First-principles data

With DFT-PBEsol, we obtain for the band of the symmetric Ge-H stretch of GeH3 bonded to Ge (one mode per cell) at the reacting site before the step GeH3* → GeH* + H2(g) (at the two atoms of one dimer (Ge-GeH3 and Ge-H)) on otherwise H-terminated Si(001)-2×1 (2.4 nm² cell) (remark: not checked against measurements) an infrared intensity (per cell, field normal to the surface) of 28 km/mol.

With DFT-PBEsol, we obtain for the band of the C-C stretch of CH2 bonded to C and Si (mixed with the rock of CH3 bonded to C; C-C stretch of CH3 bonded to C; the lower in wavenumber of 2 such; one mode per cell) at the reacting site after the step O-H* + Si(nPr)(OMe)3 → O-Si(nPr)(OMe)2* + MeOH on α-cristobalite SiO2(101) with 4.9 single silanols per nm² (1.6 nm² cell) (remark: not checked against measurements; the product may have lower forms) an infrared intensity (per cell, field normal to the surface) of 0.0 km/mol.